{"formula": "CrB-type HfAl", "sg": "Cmcm", "xc": "r2SCAN", "density ρ [g/cm³]": 9.08, "formation energy with respect to competing phases [meV atom⁻¹]": 13, "electronic density of states at the Fermi level N(E_F) [per eV per atom]": 0.52, "experimental value": "density 9.07 g/cm³ (Bf type, powder, X-ray density from cell)"}
{"formula": "YAg₂Tl", "sg": "Fm3̄m", "xc": "r2SCAN", "ΔH_f [eV per atom]": -0.26}
{"formula": "RbPdH₄", "sg": "P4/mmm", "xc": "r2SCAN+rVV10", "cell volume per atom [Å³/atom]": 11.6}
{"formula": "LiScAs", "sg": "Pnma", "case": "spin-restricted", "xc": "r2SCAN", "ΔH_f [eV per atom]": -1.07}
{"formula": "calcium stannate (CaSnO₃)", "sg": "R3̄", "xc": "r2SCAN", "conduction-band density of states effective mass [m_0]": 0.39, "smallest principal value of the conduction-band effective mass tensor [m_0]": 0.37, "effective electron mass m_n* in the direction of largest mass [m_0]": 0.46, "energy separation to the next conduction band at the CBM [eV]": 3.42, "valence-band DOS effective mass [m_0]": 16.57, "effective hole mass m_h* along the direction of smallest mass [m_0]": 3.42}
{"formula": "Rb₂K(TeO₃)F", "sg": "Cm", "xc": "r2SCAN", "magnetic moment [Bohr magnetons per atom]": 0.00}
{"formula": "Tl2In2Te3", "sg": "R-3m", "xc": "r2SCAN+rVV10", "cell volume per atom [Å³/atom]": 36.1}
{"formula": "Cs₂PoO₃", "sg": "P6₃", "xc": "r2SCAN", "cell volume per atom [Å³/atom]": 27.1}